First-principles data

Crystal; Symmetry; Case; Functional; Remark; Result
gas-phase conversion of the N,N'-dimethylacetamidinate complex Ir(Me-amd)(CO) to IrH(Me-amd)(OH)(CO) by oxidative addition of H2O; -; Me-amd: N,N'-dimethylacetamidinate; ωB97X-D3(BJ); -; "separation in the product of the oxygen and hydrogen atoms whose bond was cleaved 3.00 Å; Mayer bond order between the formerly bonded O and H atoms in the product 0.03; d(Ir–O) of the new bond in the product 1.96 Å; Ir–O Mayer bond order in the product (new bond) 0.91; d(Ir–H) of the new bond in the product 1.54 Å; Ir–H Mayer bond order in the product (new bond) 0.95"
aqueous-phase HF2⁻ + Si(OH)3-SiH2CH3 step cleaving the Si-Si bond (cluster representation of carbon-doped silicon); -; 3 additional explicit water molecules, 1 M etchant, associative mechanism; LC-ωPBE-D3(BJ)/SMD//B3LYP-D4; "this method missed its lab check; the change with temperature is unreliable"; log10 of the per-bond transition state theory rate in s⁻¹ at 80 °C in 1 M etchant -5.0
CH2C(CH2)NH2(ads) → CH2C(CH2)NH(ads) + H(ads) on Al-terminated NiAl(100); -; -; optB88-vdW//rev-vdW-DF2; not checked against measurements; reaction energy at infinite separation of the adsorbed species -1.13 eV
a-InGaZnO4 cooled at a rate of 270 × 10¹² K/s; -; "In atom (bonded to 5 O; 2.67 Å from the defect) at interstitial H (charge +1; as a hydroxyl; nearest metals Zn at 2.3 Å, Zn at 2.6 Å, In at 2.7 Å, Ga at 2.7 Å and Zn at 2.7 Å)"; HSE06 on r2SCAN geometries; "such values missed their lab check, which had only other elements; a learned potential made the glass"; ¹¹⁵In C_Q 365 MHz
interstitial oxygen beneath the stepped Ir(211) surface; -; O coverage 5.5 atoms/nm² (4 per cell), most weakly bound atom at its most stable subsurface site within 2.15 Å of the surface, the rest staying adsorbed; BEEF-vdW on rescaled rev-vdW-DF2 geometries; the same calculation in rev-vdW-DF2 missed its lab check on pure metals; energy relative to the adsorbed state O* 2.03 eV
SiH4* → SiH3* + H* on Mo(110) precovered with 6.2 I/nm²; -; surface cell area 1.12 nm²; r2SCAN+rVV10//rev-vdW-DF2; "the same calculation in rev-vdW-DF2 missed its lab check on clean surfaces' barriers; any barrier to entering the layer is left out; the saddle is mainly another motion than the bond's breaking"; ETS relative to the gas-phase reactant -0.15 eV
clean (100) facet of MgO; -; ordered monolayer of the alcohol C8H18O (R-OH → RO* + H*, R = octyl, H* on a surface anion); rev-vdW-DF2; "this kind of calculation missed its lab check; at one density or more, protons moved, so the layer isn't quite the equation's product"; optimal packing density among 3.25, 3.79 and 4.55 (lowest energy per molecule) 4.55 molecules/nm²
MoC; P-6m2; hafnium diffusing by the vacancy mechanism, substitutional on the Mo site, paired with V_Mo; r2SCAN; -; "Bader charge on Hf in the most stable configuration 1.93 e; local magnetic moment on Hf in the most stable configuration 0 μ_B; ΔV_rel (ground state) 2.4 Å³; shortest Hf–C interatomic distance in the most stable configuration 2.23 Å; shortest Hf–Mo interatomic distance in the most stable configuration 2.83 Å"
a-GaZnO (Ga:Zn = 2:1); -; "Ga atom (neighbours O at 1.92, 1.92, 1.94 and 2.04 Å; H at 1.67 Å; nearest metal Ga at 2.72 Å; 1.67 Å from the defect) at an O vacancy holding one H (charge 0; as H on metal; the missing O was bonded to 2 Ga and 2 Zn; nearest metals Ga at 1.8 Å, Ga at 2.0 Å, Zn at 2.1 Å, Zn at 2.7 Å and Zn at 2.8 Å)"; HSE06 on r2SCAN geometries; "a learned potential made the glass; this form is never the stable one in HSE06"; "s-orbital spin population in the atom's PAW sphere -0.004 electrons; p-electron spin moment of the atom within its PAW sphere 0.008 electrons; nd↑ − nd↓ in the atom's PAW sphere 0.012 electrons"
heavily doped β-Ga2O3 (C2/m) in which Se occupies 1.11% of the O positions (N_Se = 6.3×10²⁰ cm⁻³); -; periodic array of neutral dopants, site beside 3 Ga (1 of them tetrahedral), at the undoped r2SCAN lattice; r2SCAN; not checked against measurements; "mean normal strain (εxx + εyy + εzz)/3 on freeing the cell 0.326 %; strain along the a axis on full cell relaxation 0.147 %; strain along the b lattice vector with the cell unconstrained 0.306 %; strain along a×b on full cell relaxation 0.526 %; lattice strain Δa/a0 normalised by the number of dopant atoms per unit volume 5.14 Å³; computed lattice-strain contribution to the doping-induced band gap change -0.079 eV"
ZnTe; F-43m; Cl on Te's site next to interstitial H, charge 0, C2v symmetry, local vibrational mode: the 4th highest of 4; r2SCAN; -; "mode kinetic energy fraction on the defect Cl 0.74; squared amplitude of the normalised mass-weighted eigenvector on a Zn atom 2.39 Å from the defect Cl, larger of 2 such values 0.07; lower of the kinetic energy distribution (KED) fractions for the 2 zinc atoms 2.39 Å from the defect's chlorine 0.07; angle of the mode eigenvector to a ⟨110⟩ axis at the defect's chlorine atom 0 deg"
the reaction Hf(NH2)F* → Hf(NH2)* + F* on Hf/N-terminated HfN(100); -; -; optB88-vdW//rev-vdW-DF2; this method puts whole depositions too far uphill; reaction energy at infinite separation of the adsorbed species 0.96 eV